Within r²SCAN+rVV10, AgTaO3 (#221) is found to have a magnetic moment of 0.00 μB per atom.
Within r²SCAN+rVV10, KHfS2 (#166) is found to have an E_f of -1.72 eV per atom.
KWO2N (#99) was studied in DFT-r2SCAN, where its ion-clamped dielectric constant (r²SCAN) equals 4.37.
Li2Ba2MoO6 (#12) was studied in DFT-r2SCAN, where its mean atomic volume equals 13.2 A^3/atom.